First-principles data

compound	functional	remark	static relative permittivity
amorphous Si54P29Ba17 oxide	r2SCAN meta-GGA	a learned potential made the glass	5.831
amorphous As–Se (28 at.% As and 72 at.% Se)	r2SCAN meta-GGA	a learned potential made the glass	9.960
amorphous Ga–Ge–Si–Se (9 at.% Ga, 6 at.% Ge, 18 at.% Si and 67 at.% Se)	r2SCAN meta-GGA	a learned potential made the glass	7.293
amorphous Ge37Se49Te14	r2SCAN meta-GGA	a learned potential made the glass	12.128
amorphous LaAlSiHfOx (La:Al:Si:Hf = 48:23:19:10)	r2SCAN meta-GGA	a learned potential made the glass	16.427
amorphous SiAlOx (Si:Al = 73:27)	r2SCAN meta-GGA	a learned potential made the glass	4.649
amorphous Zr61Al23Hf16 oxide	r2SCAN meta-GGA	a learned potential made the glass	19.104
amorphous Ge–Te–Se (34 at.% Ge, 39 at.% Te and 27 at.% Se)	r2SCAN meta-GGA	a learned potential made the glass	19.468
amorphous Si-Sr-B-O-N (cation ratio Si:Sr:B = 66:26:8, N/(N+O) = 0.47)	r2SCAN meta-GGA	a learned potential made the glass	8.227
amorphous HfAlMgOx (Hf:Al:Mg = 67:23:10)	r2SCAN meta-GGA	a learned potential made the glass	16.562
amorphous tantalum barium titanium oxide (Ba/(Ta+Ba+Ti) = 0.17, Ti/(Ta+Ba+Ti) = 0.07)	r2SCAN meta-GGA	a learned potential made the glass	20.278
amorphous Ge42S24Te22Se12	r2SCAN meta-GGA	a learned potential made the glass	16.411
amorphous Si-B-O-N (cation ratio Si:B = 85:15, N/(N+O) = 0.75)	r2SCAN meta-GGA	a learned potential made the glass	7.068
amorphous In-Zn-Ga-O (cation ratio In:Zn:Ga = 51:28:21)	r2SCAN meta-GGA	a learned potential made the glass	15.039
amorphous Si-Al-O-N (cation ratio Si:Al = 94:6, N/(N+O) = 0.38)	r2SCAN meta-GGA	a learned potential made the glass	5.357
amorphous SiBC (atomic ratio Si:B:C = 7:53:40, 2.475 g/cm3)	r2SCAN meta-GGA	a learned potential made the glass	11.593
amorphous SnInMgOx (Sn:In:Mg = 49:34:17)	r2SCAN meta-GGA	a learned potential made the glass	13.306
amorphous La-Al-O-N (cation ratio La:Al = 82:18, N/(N+O) = 0.22)	r2SCAN meta-GGA	a learned potential made the glass	26.542
amorphous Si0.606C0.394:H (6 at.% H, 2.329 g/cm3)	r2SCAN meta-GGA	a learned potential made the glass	12.288
amorphous titanium germanium silicon oxide (Ti0.85Ge0.1Si0.05O2)	r2SCAN meta-GGA	a learned potential made the glass	24.049
amorphous Si93Zr7 oxide	r2SCAN meta-GGA	a learned potential made the glass	4.256
amorphous HfNbTaTeOx (Hf:Nb:Ta:Te = 42:18:10:30)	r2SCAN meta-GGA	a learned potential made the glass	17.890
amorphous Sb–Se (42 at.% Sb and 58 at.% Se)	r2SCAN meta-GGA	a learned potential made the glass	28.912
amorphous In-Zn-O (cation ratio In:Zn = 90:10)	r2SCAN meta-GGA	a learned potential made the glass	15.543
amorphous Ta70Si17Hf13 oxide	r2SCAN meta-GGA	a learned potential made the glass	14.964
amorphous In-Sn-Zn-O (cation ratio In:Sn:Zn = 79:15:6)	r2SCAN meta-GGA	a learned potential made the glass	16.500
amorphous Ge–As–Se (16 at.% Ge, 31 at.% As and 53 at.% Se)	r2SCAN meta-GGA	a learned potential made the glass	10.435
amorphous Ge–Se–S (28 at.% Ge, 62 at.% Se and 10 at.% S)	r2SCAN meta-GGA	a learned potential made the glass	6.999
amorphous Ge31Sb23As8Te38	r2SCAN meta-GGA	a learned potential made the glass	36.011
amorphous Si-Mg-B-O-N (cation ratio Si:Mg:B = 63:21:16, N/(N+O) = 0.21)	r2SCAN meta-GGA	a learned potential made the glass	5.997
amorphous ZnSiInWOx (Zn:Si:In:W = 55:19:17:9)	r2SCAN meta-GGA	a learned potential made the glass	12.904
amorphous La-Si-O-N (cation ratio La:Si = 80:20, N/(N+O) = 0.32)	r2SCAN meta-GGA	a learned potential made the glass	25.198